Computed values

SG4 predicts that a (100) slab of ZrRhAg2 in I4/mmm, tetragonal (7.6 Å slab) has an electronic density of states near the Fermi level (within about 0.2 eV) of 0.533 states/eV per atom. SOGGA11 gives Si-site In (In_Si) in BaSr2MgSi2O8 in P-3m1, trigonal (1/6 substitution) a total magnetic moment per cell of 1 μ_B and a largest on-site spin moment of 0.422 μ_B. DFT-r2SCAN predicts that neutral antisite Mo on the Sn sublattice (Mo_Sn) in V3Mo3Sn2 in R32, rhombohedral (32-atom cell, μi = μi(pure element)) has an E_f of 0.6 eV. DFT-PBEsol predicts that a (100) slab of YPd5Al2 in I4/mmm, tetragonal (4.1 Å slab) has a work function Φ of 4.2 eV. DFT-PBEsol predicts that SrCa3Au6Ag2 in F222, orthorhombic has an electronic density of states near the Fermi level (within about 0.4 eV) of 0.343 states/eV per atom. SG4 predicts that Ga-site Zn (Zn_Ga) in Sc2RhGa3 in P63/mmc, hexagonal (1/18 substitution) (remark: doubtful: it includes the strain energy of another functional's geometry) has a substitutional energy of 0.4 eV. r2SCAN+SOC predicts that Ru-site Pd (Pd_Ru) (site 1 of 2) in Hf5Ru3 in P4/mmm, tetragonal (1/12 substitution) has an electronic density of states near the Fermi level (within about 0.4 eV) of 0.676 states/eV per atom. TASK predicts that ordered Zr0.75Ti0.25N in I4/mmm, tetragonal has an electronic density of states near the Fermi level (within about 0.4 eV) of 0.368 states/eV per atom. vdW-DF-C09 gives an atomically thin sheet of Te2Se in R3m, rhombohedral (1L) (remark: doubtful) an electron affinity (EA) of 5.1 eV. HISS gives WTi2VO8 in Cmmm, orthorhombic (remark: not the ground state) a largest on-site spin moment of 1.719 μ_B. DFT-r2SCAN gives a neutral Ga-on-Al antisite in EuGa2Al2 in I4/mmm (25-atom cell) an electronic density of states near the Fermi level (within about 0.4 eV) of 0.573 states/eV per atom, a spin polarization around the Fermi energy of 55.14 %, a total magnetic moment per cell of 35.34 μ_B and a largest on-site spin moment of 6.506 μ_B. DFT-HSE06 predicts that a (100) slab of ZrAu2 in I4/mmm, tetragonal (8.9 Å slab) has a work function Φ of 4.1 eV. DFT-HSE06 predicts that a (100) slab of Mn2CoAl2B2 in Cmmm, orthorhombic (5.7 Å slab) (remark: doubtful: it includes the strain energy of another functional's geometry) has a specific surface energy of 1.6 J/m^2. r2SCAN+rVV10 gives the (11-20) surface of TiNb3C2As2 in P3m1 (6.5 Å film) (remark: doubtful: it includes the strain energy of another functional's geometry) a specific surface energy of 2.6 J/m^2. DFT-PBEsol gives a (110) slab of CaMgLaAg in P4mm, tetragonal (8.0 Å slab) a work function Φ of 3.1 eV. HISS gives the (010) surface of La2Mn2CGe2 in C2/m (8.2 Å film) an electronic density of states near the Fermi level (within about 0.2 eV) of 0.269 states/eV per atom, a spin polarization around the Fermi energy of 43.58 % and a largest on-site spin moment of 3.476 μ_B. DFT-HSE06 predicts that a (100) slab of CaRhPtGa2 in P4/nmm, tetragonal (4.2 Å slab) (remark: doubtful) has an electronic density of states near the Fermi level (within about 0.2 eV) of 0.353 states/eV per atom. DFT-r2SCAN gives FeCo3B4 in Cm, monoclinic a magnetic moment per atom of 0.2 μB/atom. DFT-HSE06 gives a (11-20) slab of Cd2HgSSe2 in P3m1, trigonal (4.3 Å slab) an electron affinity (EA) of 3.7 eV. DFT-HSE06 predicts that HgP2 in P43212 has a calculated Eg (direct) of 1.930 eV. GFN1-xTB (tight binding) predicts that H substituting for O in anti-CdI2-type Ti2O in P-3m1 (1 in 9) has an electronic density of states near the Fermi level (within about 0.4 eV) of 2.642 states/eV per atom. DFT-PBEsol predicts that LaIr2Ge in I41/amd, tetragonal has an elastic tensor component C33 of 266.5 GPa, an elastic tensor component C44 of 50.55 GPa and a Poisson's ratio (Hill) of 0.337. DFT-PBEsol gives a (001) slab of orthorhombic DyAlO3 (5.2 Å slab) a nearest-neighbor distance averaged over all atoms of 1.893 Å, a geometric slab thickness excluding atomic radii of 4.436 Å and a minimum nearest-neighbour distance of 1.794 Å. r2SCAN+D3(BJ)-ATM gives Au-site Ga (Ga_Au) in Ba4SrAu in P21/m, monoclinic (1/4 substitution) (remark: doubtful: the moment doesn't fit the electron count, so bands are partly filled on this k-mesh) a total magnetic moment per cell of 1.655 μ_B and a largest on-site spin moment of 0.145 μ_B. DFT-r2SCAN gives Pu2O2S in P-3m1 a largest on-site spin moment of 4.948 μ_B. DFT-PBEsol gives In-site Pb (Pb_In) in Ni2AuIn2 in P4/mbm, tetragonal (1/12 substitution) an electronic density of states near the Fermi level (within about 0.4 eV) of 0.486 states/eV per atom. DFT-PBEsol gives a (10-10) slab of Zr3Ti3SiAs2 in P-62m, hexagonal (6.0 Å slab) a work function Φ of 3.6 eV. DFT-PBEsol gives a (110) slab of Au4Ag4Sn in I4/mmm, tetragonal (6.3 Å slab) a calculated band-gap energy of 0.0 eV. DFT-HSE06 predicts that Cu-site Pb (Pb_Cu) in KCuS in Pnma, orthorhombic (1/8 substitution) has an a of 10.75 Å, a b lattice parameter of 5.375 Å, a unit-cell edge length c of 6.473 Å, a ⟨d⟩ from the doped site to its 2 NNs of 2.684 Å and a lattice volume change on a per-atom basis of 2.802 %. DFT-PBEsol gives CoIr3Pt4Si4 in I-42m, tetragonal a formation energy per atom of -0.5 eV per atom. DFT-HSE06 predicts that the (110) surface of PdNi4 in I4/mmm (9.0 Å film) (remark: doubtful) has a work function Φ of 4.5 eV. PET-OMAD-S (machine-learned potential) gives Ti4CoRu5Ir2Al4 in I4mm, tetragonal (near configuration) a pair association energy (negative favors association) of 0.239 eV.